Compound & Space group & Theory & CBM effective mass [m0] \\
\hline
Na$_2$PbSnCl$_6$ & #146 & PBEsol+D3 & 1.36 \\
SrLaLiSSe$_2$ & #63 & DFT (r2SCAN) & 0.55 \\
NaCu$_3$O$_2$ & #164 & DFT (PBEsol) & 0.69 \\
Ba$_2$MgTe$_2$I$_2$ & #139 & LAK & 0.34 \\